Simulation summary

At the r2SCAN-D4//ωB97X-D3(BJ) level, the gas-phase dissociative ionization e⁻ + In(SH)3 → In(SH)2 + SH⁺ + 2 e⁻ (remark: not checked against measurements) shows a thermochemical threshold Eth(0 K) of 13.31 eV.

According to ωB97M-V//ωB97X-D3(BJ), the gas-phase dissociative ionization e⁻ + Sn(SMe)4 → Sn(SMe)3⁺ + SMe + 2 e⁻ (remark: not checked against measurements) has a thermochemical threshold Eth(0 K) of 9.37 eV.